Computed values

Within r²SCAN, the Si_Hf-Mg_Hf complex in o-HfO₂ (space group Pca2₁, orthorhombic) (minimum-energy configuration at every charge state) (remark: the supercell may bias an open shell's anisotropy; not checked against measurements) is found to have a strain derivative of the defect formation energy, dE_f/dε, for biaxial tension in the (001) plane, q = -3, EF at the VBM of -122 meV/% and a first derivative of the defect formation energy with respect to tensile strain, [100] uniaxial stress, q = -3, Fermi level pinned at the top of the valence band of 17 meV/%.

Within DD-r2SCAN, the V_Zn-W_In complex in monoclinic GaInO₄Zn (space group P2/m, monoclinic) (ordered cation arrangement, most stable geometry at each charge q) (remark: the supercell may bias an open shell's anisotropy; not checked against measurements) is found to have a strain derivative of the formation energy in charge state 0 under tensile biaxial strain in the (001) plane of -5 meV/% and a dE_f/dε (uniaxial stress ∥ [100], tensile ε > 0, q = 0) of -40 meV/%.

Within r²SCAN, Fe on La's site in hexagonal La2O3 (space group P-3m1) (in its lowest form at each charge) (remark: the supercell may bias an open shell's anisotropy; not checked against measurements) is found to have a strain derivative of the defect formation energy, dE_f/dε, for biaxial tension in the (001) plane, q = +1, EF at the VBM of 170 meV/%, a minimum ∂E_form/∂ε over orientations, uniaxial tension along [100] with lateral relaxation, charge state +1, Fermi level at Ev of 6 meV/% and a max. dE_f/dε over orientations (uniaxial stress ∥ [100], tensile ε > 0, q = +1, EF = E_VBM) of 46 meV/%.

The Ag_Ge defect in rutile GeO₂ (minimum-energy configuration at every charge state) was studied in HSE06 (remark: the supercell may bias an open shell's anisotropy; not checked against measurements), where its strain derivative of the defect formation energy, dE_f/dε, for biaxial tension in the (001) plane, q = -1, EF at the VBM equals -151 meV/% and its first derivative of the defect formation energy with respect to tensile strain, [100] uniaxial stress, q = -1, Fermi level pinned at the top of the valence band equals -41 meV/%.